[r2SCAN] LaInGe [P3m1]: principal component of the electric field gradient at the lanthanum site = 6.37 ×10²¹ V/m², EFG asymmetry parameter η at the La site = 0.00, magnitude of CQ(La) = 31.7 MHz, frequency of the uppermost La NQR line = 6.80 MHz, principal component of the electric field gradient at the indium site = -7.24 ×10²¹ V/m², EFG asymmetry parameter η at the In site = 0.00
[r2SCAN+rVV10] C13H18N2O [P21]: principal component of the electric field gradient at the oxygen site = -14.6 ×10²¹ V/m², EFG asymmetry parameter η at the O site = 0.41, magnitude of CQ(O) = 9.02 MHz, frequency of the uppermost O NQR line = 2.62 MHz
[r2SCAN+rVV10] thallium scandium plutonium sulfide (Tl3ScPu2S6) [C2/m]: principal component of the electric field gradient at the scandium site = 0.51 ×10²¹ V/m², EFG asymmetry parameter η at the Sc site = 0.34, magnitude of CQ(Sc) = 2.73 MHz, frequency of the uppermost Sc NQR line = 0.578 MHz
[r2SCAN+U] Cu2Mn(PO4)2 [P1]: principal component of the electric field gradient at the manganese site = -4.70 ×10²¹ V/m², EFG asymmetry parameter η at the Mn site = 0.67, magnitude of CQ(Mn) = 37.5 MHz, frequency of the uppermost Mn NQR line = 10.5 MHz
[r2SCAN] Au-Zn-In compound Au2Zn2In [I4/mmm]: principal component of the electric field gradient at the zinc site = -0.72 ×10²¹ V/m², EFG asymmetry parameter η at the Zn site = 0.00, magnitude of CQ(Zn) = 2.11 MHz, frequency of the uppermost Zn NQR line = 0.633 MHz, principal component of the electric field gradient at the indium site = 5.82 ×10²¹ V/m², EFG asymmetry parameter η at the In site = 0.00
[r2SCAN] Ti-W-Sn compound Ti2WSn [P4/mmm]: principal component of the electric field gradient at the titanium site = -6.74 ×10²¹ V/m², EFG asymmetry parameter η at the Ti site = 0.38, magnitude of CQ(Ti) = 40.3 MHz, frequency of the uppermost Ti NQR line = 8.50 MHz, principal component of the electric field gradient at the tungsten site = -16.8 ×10²¹ V/m², EFG asymmetry parameter η at the W site = 0.00
[r2SCAN+rVV10] sodium silver gallium chloride (NaAgGaCl5) [C2/c]: principal component of the electric field gradient at the gallium site = 2.49 ×10²¹ V/m², EFG asymmetry parameter η at the Ga site = 0.43, magnitude of CQ(Ga) = 10.3 MHz, frequency of the uppermost Ga NQR line = 5.30 MHz
[r2SCAN+U] strontium calcium manganese oxide (Sr3CaMnO6) [R-3c]: principal component of the electric field gradient at the oxygen site = 7.13 ×10²¹ V/m², EFG asymmetry parameter η at the O site = 0.18, magnitude of CQ(O) = 4.41 MHz, frequency of the uppermost O NQR line = 1.32 MHz
[r2SCAN] BaIn(BF4)F2 [P1]: principal component of the electric field gradient at the barium site = 10.8 ×10²¹ V/m², EFG asymmetry parameter η at the Ba site = 0.37, magnitude of CQ(Ba) = 61.8 MHz, frequency of the uppermost Ba NQR line = 31.6 MHz, principal component of the electric field gradient at the indium site = -14.5 ×10²¹ V/m², EFG asymmetry parameter η at the In site = 0.78
[r2SCAN+U+rVV10] rokühnite (FeCl2·2H2O): principal component of the electric field gradient at the iron site = 15.4 ×10²¹ V/m², EFG asymmetry parameter η at the Fe site = 0.03, principal component of the electric field gradient at the oxygen site = -15.8 ×10²¹ V/m², EFG asymmetry parameter η at the O site = 0.58, magnitude of CQ(O) = 9.80 MHz, frequency of the uppermost O NQR line = 2.78 MHz
[r2SCAN] Hf6CoSi2 [P-62m]: principal component of the electric field gradient at the cobalt site = 10.2 ×10²¹ V/m², EFG asymmetry parameter η at the Co site = 0.00, magnitude of CQ(Co) = 103 MHz, frequency of the uppermost Co NQR line = 22.1 MHz, principal component of the electric field gradient at the silicon site = 2.63 ×10²¹ V/m², EFG asymmetry parameter η at the Si site = 0.00
[r2SCAN] Ba3Br2F4 [I4/mmm]: principal component of the electric field gradient at the bromine site = -1.99 ×10²¹ V/m², EFG asymmetry parameter η at the Br site = 0.00, magnitude of CQ(Br) = 14.9 MHz, frequency of the uppermost Br NQR line = 7.44 MHz, principal component of the electric field gradient at the fluorine site = 1.02 ×10²¹ V/m², EFG asymmetry parameter η at the F site = 0.55
[r2SCAN] Cu-Au-Sn compound CuAu6Sn [P4/mmm]: principal component of the electric field gradient at the copper site = 0.69 ×10²¹ V/m², EFG asymmetry parameter η at the Cu site = 0.00, magnitude of CQ(Cu) = 3.69 MHz, frequency of the uppermost Cu NQR line = 1.84 MHz, principal component of the electric field gradient at the tin site = 2.48 ×10²¹ V/m², EFG asymmetry parameter η at the Sn site = 0.00
[r2SCAN] Sr-Ag-Ga-Al compound SrAg2GaAl [Imm2]: principal component of the electric field gradient at the strontium site = -2.20 ×10²¹ V/m², EFG asymmetry parameter η at the Sr site = 0.14, magnitude of CQ(Sr) = 16.2 MHz, frequency of the uppermost Sr NQR line = 2.70 MHz, principal component of the electric field gradient at the gallium site = -3.26 ×10²¹ V/m², EFG asymmetry parameter η at the Ga site = 0.22
[r2SCAN] Ni7Ge2Si [I4/mmm]: principal component of the electric field gradient at the germanium site = -2.10 ×10²¹ V/m², EFG asymmetry parameter η at the Ge site = 0.00, magnitude of CQ(Ge) = 9.94 MHz, frequency of the uppermost Ge NQR line = 1.66 MHz, principal component of the electric field gradient at the silicon site = -1.23 ×10²¹ V/m², EFG asymmetry parameter η at the Si site = 0.00
[r2SCAN+U] barium gadolinium nickel oxide (BaGd2NiO5) [Immm]: principal component of the electric field gradient at the barium site = -10.3 ×10²¹ V/m², EFG asymmetry parameter η at the Ba site = 0.90, magnitude of CQ(Ba) = 58.7 MHz, frequency of the uppermost Ba NQR line = 33.0 MHz, principal component of the electric field gradient at the gadolinium site = -13.8 ×10²¹ V/m², EFG asymmetry parameter η at the Gd site = 0.48
[r2SCAN+U] sodium lithium plutonium oxide (Na3LiPu2O6) [C2/m]: principal component of the electric field gradient at the lithium site = 0.054 ×10²¹ V/m², EFG asymmetry parameter η at the Li site = 0.21, magnitude of CQ(Li) = 0.052 MHz, frequency of the uppermost Li NQR line = 0.026 MHz
[r2SCAN+rVV10] potassium yttrium cadmium selenide (KYCdSe3) [Cmcm]: principal component of the electric field gradient at the cadmium site = -6.66 ×10²¹ V/m², EFG asymmetry parameter η at the Cd site = 0.29
[r2SCAN+rVV10] Y3In3TiSe8 [R-3m]: principal component of the electric field gradient at the yttrium site = 1.92 ×10²¹ V/m², EFG asymmetry parameter η at the Y site = 0.49, principal component of the electric field gradient at the indium site = -3.26 ×10²¹ V/m², EFG asymmetry parameter η at the In site = 0.15, magnitude of CQ(In) = 60.9 MHz, frequency of the uppermost In NQR line = 10.1 MHz
[r2SCAN] Pd-Bi compound Pd6Bi [R-3m]: principal component of the electric field gradient at the bismuth site = 4.31 ×10²¹ V/m², EFG asymmetry parameter η at the Bi site = 0.00, magnitude of CQ(Bi) = 44.0 MHz, frequency of the uppermost Bi NQR line = 7.33 MHz
[r2SCAN] indium zirconium titanium sulfide (In2Zr2TiS6) [C2/m]: principal component of the electric field gradient at the indium site = -3.22 ×10²¹ V/m², EFG asymmetry parameter η at the In site = 0.24, magnitude of CQ(In) = 60.2 MHz, frequency of the uppermost In NQR line = 9.98 MHz, principal component of the electric field gradient at the zirconium site = -2.00 ×10²¹ V/m², EFG asymmetry parameter η at the Zr site = 0.16
[r2SCAN+rVV10] Ga(NH3)F3 [Aem2]: principal component of the electric field gradient at the gallium site = -10.2 ×10²¹ V/m², EFG asymmetry parameter η at the Ga site = 0.02, magnitude of CQ(Ga) = 42.0 MHz, frequency of the uppermost Ga NQR line = 21.0 MHz, principal component of the electric field gradient at the nitrogen site = -3.38 ×10²¹ V/m², EFG asymmetry parameter η at the N site = 0.04
[r2SCAN] Zr3MnFe8 [R3m]: principal component of the electric field gradient at the manganese site = 0.02 ×10²¹ V/m²
[r2SCAN] NaLiRuO3 [C2/m]: principal component of the electric field gradient at the sodium site = -0.50 ×10²¹ V/m², EFG asymmetry parameter η at the Na site = 0.21, magnitude of CQ(Na) = 1.25 MHz, frequency of the uppermost Na NQR line = 0.627 MHz, principal component of the electric field gradient at the ruthenium site = 8.66 ×10²¹ V/m², EFG asymmetry parameter η at the Ru site = 0.00
[r2SCAN] Bi3TeO7 [C2221]: principal component of the electric field gradient at the tellurium site = 7.32 ×10²¹ V/m², EFG asymmetry parameter η at the Te site = 0.17
[r2SCAN+rVV10] rubidium silver uranium sulfide (RbAgUS3) [Cmcm]: principal component of the electric field gradient at the rubidium site = 2.44 ×10²¹ V/m², EFG asymmetry parameter η at the Rb site = 0.06, magnitude of CQ(Rb) = 7.89 MHz, frequency of the uppermost Rb NQR line = 3.95 MHz, principal component of the electric field gradient at the silver site = -4.31 ×10²¹ V/m², EFG asymmetry parameter η at the Ag site = 0.33
[r2SCAN] Mg2Ir2B [Immm]: principal component of the electric field gradient at the magnesium site = -1.66 ×10²¹ V/m², EFG asymmetry parameter η at the Mg site = 0.50, magnitude of CQ(Mg) = 7.97 MHz, frequency of the uppermost Mg NQR line = 2.29 MHz, principal component of the electric field gradient at the boron site = 2.49 ×10²¹ V/m², EFG asymmetry parameter η at the B site = 0.23
[r2SCAN] Sr-Ag-Sn compound Sr2AgSn3 [Fmmm]: principal component of the electric field gradient at the silver site = 8.86 ×10²¹ V/m², EFG asymmetry parameter η at the Ag site = 0.02
[r2SCAN+U] magnesium iron aluminum oxide (Mg14FeAlO16) [Pmmm]: principal component of the electric field gradient at the iron site = -8.25 ×10²¹ V/m², EFG asymmetry parameter η at the Fe site = 0.55, principal component of the electric field gradient at the aluminum site = -4.35 ×10²¹ V/m², EFG asymmetry parameter η at the Al site = 0.62, magnitude of CQ(Al) = 15.4 MHz, frequency of the uppermost Al NQR line = 4.35 MHz
[r2SCAN+rVV10] C15H10ClNO4S [P-1]: principal component of the electric field gradient at the nitrogen site = -10.8 ×10²¹ V/m², EFG asymmetry parameter η at the N site = 0.29, magnitude of CQ(N) = 5.31 MHz, frequency of the uppermost N NQR line = 4.37 MHz, principal component of the electric field gradient at the sulfur site = 4.37 ×10²¹ V/m², EFG asymmetry parameter η at the S site = 0.26
[r2SCAN] silver magnesium fluoride (Ag2Mg3F8) [C2/m]: principal component of the electric field gradient at the silver site = -3.74 ×10²¹ V/m², EFG asymmetry parameter η at the Ag site = 0.43
[r2SCAN] Y-Sc-Hf compound YSc6Hf2 [P-6m2]: principal component of the electric field gradient at the yttrium site = -5.45 ×10²¹ V/m², EFG asymmetry parameter η at the Y site = 0.00, principal component of the electric field gradient at the hafnium site = 23.4 ×10²¹ V/m², EFG asymmetry parameter η at the Hf site = 0.00, magnitude of CQ(Hf) = 1906 MHz, frequency of the uppermost Hf NQR line = 408 MHz